DFT results

## tetragonal ScPt₆Zn (P4/mmm)
DFT-r2SCAN results
bulk modulus K: 226 GPa

## Ti2WCo6Ni3 (R3m)
DFT-PBEsol results
bulk modulus K: 253 GPa

## trigonal CsMnCoCl₆ (P312)
MACE-MPA-0 (machine-learned potential) results
bulk modulus K: 16 GPa

## trigonal MgZnMo₂As₄ (P3̄m1)
MACE-MPA-0 (machine-learned potential) results
remark: doubtful: it relaxed to a cell whose proportions differ from the given one's by over 8%
bulk modulus K: 88 GPa

## rhombohedral manganese metagermanate (MnGeO₃) (R32)
DFT-PBEsol results
remark: not the ground state
bulk modulus K: 189 GPa

## monoclinic Ba₃Cu₄Sb₄ (C2/m)
MACE-MPA-0 (machine-learned potential) results
bulk modulus K: 43 GPa

## orthorhombic Fe₅Pb (Cmmm)
PET-OMat-S (machine-learned potential) results
bulk modulus K: 110 GPa

## CsAlSe2 (C2/c)
SOGGA results
bulk modulus K: 15 GPa

## Zr2VNiGe2 (P-4m2)
MACE-MPA-0 (machine-learned potential) results
bulk modulus K: 143 GPa

## BaAu (Pm-3m)
DFT-PBEsol results
bulk modulus K: 40 GPa

## tetragonal FeCo₃Al₂ (P4/mmm)
MACE-MPA-0 (machine-learned potential) results
bulk modulus K: 187 GPa

## monoclinic Ti₆Sb₂O (C2/m)
SevenNet-0 (machine-learned potential) results
bulk modulus K: 130 GPa